Simulation summary

crystal; system; method; ground-state spin multiplicity
gaseous Ta(NtBu)Br2⁺; cation of: dibromo(tert-butylimido)tantalum; ωB97M-V//ωB97X-D3(BJ); 1
gaseous OsOCl2⁻; anion of: dichlorooxoosmium; ωB97M-V//ωB97X-D3(BJ); 2
gaseous CoI3⁻; anion of: cobalt triiodide; ωB97M-V//ωB97X-D3(BJ); 4
gaseous Pt(O2CH); name: (formato)platinum; ωB97M-V//ωB97X-D3(BJ); 2
gaseous NiCl(NH2)⁻; anion of: amidochloronickel; ωB97M-V//ωB97X-D3(BJ); 2
gaseous Pt(allyl)2; -; ωB97M-V//PBE0-D3(BJ); 1
gaseous Fe(thd)2; thd: 2,2,6,6-tetramethyl-3,5-heptanedionato; ωB97M-V//PBE0-D3(BJ); 5
gaseous AlOF2⁺; cation of: difluorooxoaluminium; ωB97M-V//ωB97X-D3(BJ); 3
gaseous RhCp(PH3)⁻; anion of: (cyclopentadienyl)(phosphine)rhodium; ωB97M-V//ωB97X-D3(BJ); 2
gaseous Co(O2CH); name: (formato)cobalt; ωB97M-V//ωB97X-D3(BJ); 3
gaseous Mo(CO)5(OH2); -; ωB97M-V//PBE0-D3(BJ); 1
gaseous Cu(OMe); -; ωB97M-V//PBE0-D3(BJ); 1
gaseous Ir(MeCp)2⁻; anion of: bis(methylcyclopentadienyl)iridium; ωB97M-V//ωB97X-D3(BJ); 1
gaseous Mo(allyl)(CO)2⁺; cation of: (allyl)dicarbonylmolybdenum; ωB97M-V//ωB97X-D3(BJ); 1
gaseous V(NH2)2; name: diamidovanadium; ωB97M-V//ωB97X-D3(BJ); 4
gaseous MoCp2(OMe)2; name: bis(cyclopentadienyl)dimethoxomolybdenum; ωB97M-V//ωB97X-D3(BJ); 1